Crystal; Symmetry; System; Method; λep; Mean free path of electrons at 300 K [nm]
TiRu2AgAl2; Cmmm; -; DFT-PBEsol; 0.328; 7.051
orthorhombic Ta3MoSnP3; Amm2, #38; on the lattice of Ta3MoAsP3; DFT-PBEsol; 0.343; 4.569
orthorhombic HfZr2N2; Immm, #71; -; DFT-r2SCAN; 0.732; 4.266
Ru7Rh; Cmm2; -; DFT-r2SCAN; 0.472; 6.647